Computed values

Compound, Case, Functional, Remark, Initial-state O 1s binding-energy shift (relative to its element's mean in the defect-free film) [eV], Initial-state O 1s binding-energy shift (relative to the same atom without the defect) [eV]
non-crystalline InGaZnO4, "O atom (bonded to 2 In and 2 Zn; 3.42 Å from the defect) at an O vacancy holding one H (charge +1; as H on metal; the missing O was bonded to 2 In and 1 Ga; nearest metals Ga at 1.9 Å, In at 2.1 Å, In at 2.7 Å, In at 3.5 Å and In at 3.6 Å)", r²SCAN, "not checked against measurements; a learned potential made the glass; without the cell's charged background, about 0.2 eV higher per unit of positive charge; with the core hole its sign may differ", 0.54, 0.14